Calculated properties

compound  system  theory  remark  result
reaction AlH(iPr-amd)* → AlH* + iPr-amd* on Al-terminated θ-CuAl2(001)  iPr-amd: N,N'-diisopropylacetamidinate  rev-vdW-DF2  the saddle has no imaginary mode on a rigid slab  d(Al–N) at the transition state for the bond being cleaved 3.14 Å; ΔZPE‡ (forward) -0.05 eV
the reaction Al(N(CH3)2)3Cl* → Al(N(CH3)2)2Cl* + N(CH3)2* on Al-terminated γ-TiAl(110)  -  rev-vdW-DF2  -  d(Al–N) at the transition state for the bond being cleaved 2.90 Å; TS imaginary mode frequency with a frozen slab (absolute value) 78 cm-1; q<sub>Bader</sub>(ads) at the TS -1.60 e; ΔZPE‡ (forward) -0.06 eV
the reaction Al(N(CH3)2)2* → Al(N(CH3)2)* + N(CH3)2* on Al-terminated RuAl(100)  -  rev-vdW-DF2  -  d(Al–N) at the transition state for the bond being cleaved 3.14 Å; TS imaginary mode frequency with a frozen slab (absolute value) 141 cm-1; q<sub>Bader</sub>(ads) at the TS -1.05 e; ΔZPE‡ (forward) -0.06 eV
reaction Al(dmap)Cl2* → AlCl2* + dmap* on Al/Ni-terminated NiAl(110)  dmap: 1-dimethylamino-2-propoxide  rev-vdW-DF2  DFT didn't follow the whole path  d(Al–N) at the transition state for the bond being cleaved 3.23 Å; TS imaginary mode frequency with a frozen slab (absolute value) 76 cm-1; q<sub>Bader</sub>(ads) at the TS -0.58 e; ΔZPE‡ (forward) -0.05 eV
reaction Al(N(CH3)2)2(CH3)* → Al(N(CH3)2)(CH3)* + N(CH3)2* on Al-terminated Al3Ti(110)  -  rev-vdW-DF2  -  d(Al–N) at the transition state for the bond being cleaved 2.81 Å; TS imaginary mode frequency with a frozen slab (absolute value) 168 cm-1; q<sub>Bader</sub>(ads) at the TS -1.22 e; ΔZPE‡ (forward) -0.04 eV
Al(N(CH<sub>3</sub>)<sub>2</sub>)3I* → Al(N(CH<sub>3</sub>)<sub>2</sub>)2I* + N(CH<sub>3</sub>)<sub>2</sub>* on the Al/Sc-terminated Al<sub>3</sub>Sc(111) surface  -  rev-vdW-DF2  -  d(Al–N) at the transition state for the bond being cleaved 2.59 Å; TS imaginary mode frequency with a frozen slab (absolute value) 132 cm-1; q<sub>Bader</sub>(ads) at the TS -1.29 e; ΔZPE‡ (forward) -0.09 eV